| Compound | Symmetry | Case | Method | Result |
|---|---|---|---|---|
| Ga6P4SbAs | Cm | - | r²SCAN | theoretical smallest direct gap 1.179 eV |
| ordered CdSe₀.₂₅Te₀.₇₅ | P3m1, No. 156 | - | r²SCAN | volume 33.6 Å³ per atom |
| Ag₃Cu₂In intermetallic | P-6m2, No. 187 | +3% biaxial strain parallel to (0001) | PET-OMat-S (machine-learned potential) | energy relative to the unstrained cell 9.086 meV/atom; mean in-plane stress, positive in tension 2.231 GPa |
| SbNbTe4 | P-6m2 | at 4 GPa | PBE+D3(BJ) | volume 25.2 Å³ per atom |
| ordered W₀.₇₅Mo₀.₂₅Se₂ | Pmm2, No. 25 | -1% biaxial strain parallel to (010) | CHGNet 0.3.0+D3(BJ) (machine-learned potential) | volume 19.8 Å³ per atom |
| hafnium titanium niobium silicide Hf₂TiNbSi₄ | Pmmm, No. 47 | - | MACE-MPA-0 (machine-learned potential) | lowest optical phonon at the zone centre (negative if imaginary) -110.1 cm⁻¹ |
| barium calcium cobalt oxide BaCa₂Co₆O₁₂ | P-6, No. 174 | - | PBE+U | largest spin moment on one atom 2.980 μB |
| lanthanum oxyselenide | P-3m1, No. 164 | -1% biaxial strain parallel to (0001) | GGA-PBE | energy relative to the unstrained cell 2.265 meV/atom; mean in-plane stress, positive in tension -1.676 GPa |